{"formula": "monoclinic ordered MnAl1.5Ga1.5", "sg": "P2/m, No. 10", "xc": "PET-OMat-S (machine-learned potential)", "bulk modulus B [GPa]": 107}
{"formula": "Cs2CaClI3", "sg": "Immm", "xc": "r2SCAN", "bulk modulus B [GPa]": 14}
{"formula": "tetragonal Fe7Pt", "sg": "I4/mmm, No. 139", "xc": "SevenNet-0 (machine-learned potential)", "bulk modulus B [GPa]": 205}
{"formula": "tetragonal BeCdSi2As4", "sg": "I-4, No. 82", "xc": "r2SCAN", "bulk modulus B [GPa]": 75}
{"formula": "monoclinic W2P3", "sg": "C2/m, No. 12", "xc": "PET-OMAD-S (machine-learned potential)", "bulk modulus B [GPa]": 147}
{"formula": "Cu5Pd", "sg": "P4/mmm", "xc": "PET-OMat-S (machine-learned potential)", "bulk modulus B [GPa]": 147}
{"formula": "triclinic Sn2Zn3Te2O3", "sg": "P1, No. 1", "xc": "PBEsol", "bulk modulus B [GPa]": 48}
{"formula": "CdSn4Se5", "sg": "R-3m", "xc": "PET-OMat-S (machine-learned potential)", "bulk modulus B [GPa]": 49}
{"formula": "L12 Ni3Ge", "sg": "Pm-3m", "xc": "r2SCAN", "bulk modulus B [GPa]": 215}
{"formula": "orthorhombic ordered In0.5Ga0.5P", "sg": "Pmm2, No. 25", "xc": "PET-OMat-S (machine-learned potential)", "remark": "doubtful: the cell is unstable against strain in DFT", "bulk modulus B [GPa]": 59}
{"formula": "tetragonal ScRhSnAl4", "sg": "P4/mmm, No. 123", "xc": "PBEsol", "bulk modulus B [GPa]": 103}
{"formula": "tetragonal Mn3CoNi12", "sg": "P4/mmm, No. 123", "xc": "SevenNet-0 (machine-learned potential)", "bulk modulus B [GPa]": 179}
{"formula": "tetragonal ordered Cd0.25Mg0.75Se", "sg": "I-42m, No. 121", "xc": "PBEsol", "bulk modulus B [GPa]": 49}
{"formula": "hexagonal Ba4PdCuZn2", "sg": "P-6m2, No. 187", "xc": "rVV10", "bulk modulus B [GPa]": 18}
{"formula": "tetragonal CSi7", "sg": "P-4m2, No. 115", "xc": "GFN1-xTB (tight binding)", "bulk modulus B [GPa]": 107}
{"formula": "tetragonal Hf5Se4", "sg": "I4/m, No. 87", "xc": "SevenNet-0 (machine-learned potential)", "bulk modulus B [GPa]": 76}